Calculated properties

Li2Mo4O13 [P-1] | r2SCAN | mean electron mass 5.60 electron masses
Sr4Bi2N [Cmmm] | r²SCAN+rVV10 | interband ε2 (3 eV) 7.9 | interband ε2 (5 eV) 6.4
triclinic C23H16S [P-1, No. 2] | r²SCAN+rVV10 | electrons per atom (filled shells, C 2p) 3.1 | electrons per atom (filled shells, H 1s) 0.7 | band centre from the valence band top (filled shells, H 1s) -6.08 eV | electrons per atom (filled shells, S 3p) 4.0 | band centre from the valence band top (filled shells, S 3p) -3.79 eV
tetragonal C16H6O10Ti2 [I4122, No. 98] | r²SCAN+rVV10 | nearest neighbours (H–C) 1.08 Å | nearest neighbours (C–O) 1.25 Å | nearest neighbours (C–C) 1.39 Å | nearest neighbours (Ti–O) 1.83 Å
AmZrF6 [Cmme] | r2SCAN | nearest neighbours (Zr–F) 2.04 Å | nearest neighbours (Am–F) 2.51 Å
orthorhombic InLa2Mg [Pmmm, No. 47] | r2SCAN | states at the Fermi level 0.84 per eV per atom
tetragonal As2MnO2Sr2Zn2 [I4/mmm, No. 139] | r2SCAN | mean Bader charge (Sr) 1.52 e | mean Bader charge (Mn) 1.38 e | mean Bader charge (Zn) 0.47 e | mean Bader charge (As) -1.24 e | mean Bader charge (O) -1.45 e
rhombohedral Be3ErP3 [R-3, No. 148] | r2SCAN (remark: 4f levels left out) | calculated band gap 0.6 eV